First-principles data

[r2SCAN] Cu2SnSe2S in Cmc21: solar absorptance of an opaque sample = 68 %, visible light transmittance of a 10 nm film = 53 %, hyperbolic spectral bandwidth Δ(ħω) = 0.00 eV, mean imaginary dielectric constant ε₂ due to interband transitions at wavelengths of 800 to 2500 nm = 6.5
[r2SCAN] orthorhombic lead bismuth oxybromide in Cmcm: me* along c = 0.25 m₀, electron mass parallel to the a-axis = 0.27 m₀, effective electron mass in the b direction = 0.73 m₀
[r2SCAN] La(IO3)3 in Cc: theoretical VBM–CBM gap = 3.61 eV
[r²SCAN+rVV10] La6In2NF in Fm-3m: elastic tensor component C11 = 124 GPa, elastic tensor component C12 = 33.1 GPa, elastic tensor component C44 = 32.2 GPa
[r2SCAN] tetragonal La2Fe3IrGe4 in P-4m2: mean atoms-in-molecules (AIM) charge on La = 1.52 e, mean atoms-in-molecules (AIM) charge on Fe = 0.23 e, mean atoms-in-molecules (AIM) charge on Ir = -1.14 e, mean atoms-in-molecules (AIM) charge on Ge = -0.65 e
[r2SCAN] trigonal Ta3V8Mo in P3m1: CIELAB lightness L* = 83, redness (a*) = -1, CIELAB b* = 1, C* (CIELAB color) = 2
[r2SCAN] FeSbS in P21/c: elastic shear modulus = 105 GPa, elastic modulus = 247 GPa, Poisson's ratio ν = 0.18, calculated density = 7.05 g cm⁻³, hydrostatic bulk modulus = 128 GPa, universal anisotropic index = 0.20 [measured: density 6.91 g/cm³ (gudmundite, calculated from X-ray cell)]
[HSE06] tetragonal Tl2MoOF5 in I4mm: theoretical VBM–CBM gap = 3.12 eV
[r2SCAN] tetragonal Ru2AlP in P4/mmm: average QTAIM atomic volume of Ru = 17.0 Å^3, average QTAIM atomic volume of Al = 5.0 Å^3, average QTAIM atomic volume of P = 11.8 Å^3
[r2SCAN] cubic RuRhGaSn in F-43m: 400–700 nm absorption cross section per volume of a sphere in water in the small-particle limit = 16 μm²/μm³, 700–1350 nm absorption cross section per volume of a sphere in water in the small-particle limit = 6.1 μm²/μm³
[r2SCAN] B20 PtAl: DOS at the Fermi level = 0.14 per eV per atom
[r2SCAN] tetragonal Li2BaU2S7 in I4/mmm: CBM effective mass = 6.80 m₀
[r²SCAN+rVV10] monoclinic Li3YSc2Te6 in C2/m: mean atoms-in-molecules (AIM) charge on Li = 0.90 e, mean atoms-in-molecules (AIM) charge on Y = 1.85 e, mean atoms-in-molecules (AIM) charge on Sc = 1.71 e, mean atoms-in-molecules (AIM) charge on Te = -1.33 e
[r²SCAN+rVV10] monoclinic C15H16Cl4S2Sn in C2/c: number of 5s electrons per tin atom in filled states = 1.1, Sn 5s-band center vs. VBM (occupied states) = -8.45 eV, number of 5p electrons per tin atom in filled states = 1.8, number of 2p electrons per carbon atom in filled states = 3.1, number of 1s electrons per hydrogen atom in filled states = 0.7, H 1s-band center vs. VBM (occupied states) = -5.60 eV
[r2SCAN] monoclinic Cr5Ni5Rh2 in C2/m: Cr–Cr nearest-neighbor distance = 2.51 Å, Ni–Ni nearest-neighbor distance = 2.53 Å, first-neighbor distance r(Cr–Rh) = 2.54 Å, first-neighbor distance r(Ni–Rh) = 2.56 Å
[r²SCAN+U+rVV10] tetragonal K3FeCl5 in I422: mean atoms-in-molecules (AIM) charge on K = 0.87 e, mean atoms-in-molecules (AIM) charge on Fe = 1.30 e, mean atoms-in-molecules (AIM) charge on Cl = -0.78 e